Calculated properties

Formula & Symmetry & Case & Theory & Result \\
\hline
Ca7Pd2Au2(010) slab & Imm2 & film 22.9 angstroms in thickness & DFT-PBEsol & mean density of states in a window of roughly ±0.2 eV centred on EF 0.540 states/eV per atom \\
Rh2ZnGe & P4/mmm & Co substituting for Rh, 1 in 16 & r2SCAN+rVV10 & energy of substitution 1.24 eV \\
Ca3Mg4Y2 & - & thin film exposing the (0001) face, thickness t ≈ 10 Å (ordered-cell indices), Na substitution at the outermost Ca sites & DFT-PBEsol & E_vac − EF 2.77 eV \\
MgZn2S2Se & Imm2 & antimony substitutional on magnesium, 1/9 substitution & DFT-HSE06 & calculated HOMO-LUMO gap 0.994 eV; cell spin magnetic moment 1 Bohr magnetons; largest local magnetic moment (spin contribution) 0.285 Bohr magnetons \\
VNiGe(110) slab & Pnma & film 7.7 angstroms in thickness & DFT-PBEsol & mean density of states in a window of roughly ±0.2 eV centred on EF 0.991 states/eV per atom \\
Zr3In2Al(110) slab & P4/mmm & film 4.4 angstroms in thickness & DFT-r2SCAN & mean density of states in a window of roughly ±0.2 eV centred on EF 1.886 states/eV per atom \\
AgAu2InSb2 & P-4m2 & lead substitutional on silver, 1/4 substitution & DFT-r2SCAN & lattice parameter along the a axis 4.692 Å; length of lattice vector c 6.668 Å; mean dopant-site bond length (CN = 4) 2.966 Å; relative change in mean atomic volume 2.636 % \\
niobium gallium carbide (Nb2GaC) & R-3m & cadmium substitutional on gallium, 1/7 substitution & DFT-r2SCAN & mean density of states in a window of roughly ±0.4 eV centred on EF 0.428 states/eV per atom \\
Ti2NiAu & P4mm & - & DFT-PBEsol & incompressibility 162 GPa \\
hexagonal Mn3Sn & - & lithium substitutional on tin, 1/6 substitution & DFT-PBEsol & mean density of states in a window of roughly ±0.4 eV centred on EF 1.321 states/eV per atom; spin polarization around the Fermi energy 38.15 %; largest local magnetic moment (spin contribution) 1.720 Bohr magnetons \\
NbNi2(10-10) slab & P6_3/mmc & film 12.3 angstroms in thickness & BEEF-vdW & E_vac − EF 4.43 eV \\
Rb2PdBr4Cl2 & I4/mmm & neutral chlorine vacancy, 36-atom supercell & DFT-r2SCAN & cell spin magnetic moment 1 Bohr magnetons; largest local magnetic moment (spin contribution) 0.497 Bohr magnetons \\
TiPd2 & I4/mmm & gold substitutional on titanium, x_Au = 20% & DFT-HSE06 & mean density of states in a window of roughly ±0.4 eV centred on EF 0.477 states/eV per atom \\
Mn2Fe3Co2(110) slab & C2/m & film 11.4 angstroms in thickness & MACE-MPA-0 (machine-learned potential) & E_surf 2.47 J/m2 \\
V5GaAl2 & - & thin film exposing the (100) face, approximately 9 Å in thickness, {110}-oriented in the parent tetragonal frame, magnesium in place of the outermost aluminum & DFT-PBEsol & nearest-neighbor distance averaged over all atoms 2.547 Å; thickness between the outermost atoms 8.251 Å; nearest-neighbour distance from a substitution site to the rest of the slab 2.809 Å \\
In8Te2Se3S3 & - & neutral tellurium vacancy (site 2 of 2) in a sheet, 32-atom supercell & DFT-HSE06 & calculated max. energy gap near EF 1.184 eV; calculated HOMO-LUMO gap 1.184 eV \\